MnNi2ZnN (P4/mmm); r2SCAN; modulus of elasticity in shear 75.5 GPa; E 199 GPa; Poisson's ratio 0.32; mass per unit volume 7.63 g/cm³; bulk modulus (K) 182 GPa; A^U 0.62
strontium magnesium tin oxide SrMg$_{2}$Sn$_{2}$O$_{7}$ (I4/mmm); r2SCAN; electron DOS effective mass 0.33 m₀; effective density of states in the conduction band at 300 K 4.7e+18 cm⁻³; spacing of the two lowest CBs 2.20 eV; hole effective mass 1.5 m₀; hole density-of-states effective mass 3.3 m₀; N$_{V}$ (300 K) 1.5e+20 cm⁻³
triclinic C2H6PONSCl2 (No. 2); r²SCAN+rVV10 shifted to the HSE06 gap; RI (long-wavelength limit) 1.76; high-frequency relative permittivity 3.08; refractive index n (λ = 589 nm) 1.79; long-wavelength refractive-index anisotropy 0.098; birefringence value (Δn) at λ = 589 nm 0.110; Abbe coefficient 35
Hf2NbFe (P4/mmm); r2SCAN; Nb quadrupolar coupling magnitude 1.13 MHz; highest-frequency Nb NQR line 0.189 MHz; V$_{zz}$ at the Fe nucleus 0.03 ×10²¹ V/m²